Calculated properties

With r²SCAN+rVV10, we obtain for F-covered Ag(100) at a coverage of 24.1 F atoms/nm², starting from the clean surface (A = 1.33 nm² per surface cell) (remark: a rebuilt layer, which a real surface needn't reach; this method missed its lab check on level shifts) a work function Φ of 5.30 eV and a Δφ vs. the unmodified surface of 1.02 eV.

With rev-vdW-DF2, we obtain for adsorbed fluorine atoms on the Al-terminated D0₂₃-ZrAl3(110) surface (lateral cell area: 1.47 nm²) (remark: the surface itself rearranges; lies above a mixture of thinner and denser layers in rev-vdW-DF2) an electron work function at a surface coverage of 8.2 nm⁻² of 4.57 eV, an adsorbate Bader charge, averaged over the adlayer, at 8.2 adsorbates/nm² of -0.96 e, an electron work function at a surface coverage of 10.2 nm⁻² of 5.06 eV, an adsorbate Bader charge, averaged over the adlayer, at 10.2 adsorbates/nm² of -0.94 e, an electron work function at a surface coverage of 12.2 nm⁻² of 4.70 eV and an adsorbate Bader charge, averaged over the adlayer, at 12.2 adsorbates/nm² of -0.93 e.

With rev-vdW-DF2, we obtain for surface-bound NH on the (100) facet of iridium (lateral cell area: 1.19 nm²) (remark: lies above a mixture of thinner and denser layers in rev-vdW-DF2) an electron work function at a surface coverage of 11.8 nm⁻² of 3.93 eV and an adsorbate Bader charge, averaged over the adlayer, at 11.8 adsorbates/nm² of -0.54 e.